DFT results

crystal, case, theory, remark, vacuum-referenced Y 3d5/2 core-level binding energy calibrated against one experimental peak [eV]
gaseous tris(ethylcyclopentadienyl)yttrium (Y(EtCp)3), "Y atom (bonded to 15 C), isolated molecule", r2SCAN ΔSCF on r2SCAN+rVV10 geometries, "its lab check passed, but lacked some of these elements; its calibration, in a metal, may not carry over; less sure for a transition metal in a compound", 162.31
fluorinated bixbyite-type Y2O3(111) with 3.1 F atoms/nm² in bridge sites, surface Y atom (bonded to 4 O and 2 F; 1.0 Å below the surface's top heavy atom; one of 3 alike), HSE06 ΔSCF on r2SCAN+rVV10 geometries, "its lab check passed, but had no case like this; its calibration, in a metal, may not carry over; less sure for a transition metal in a compound", 161.81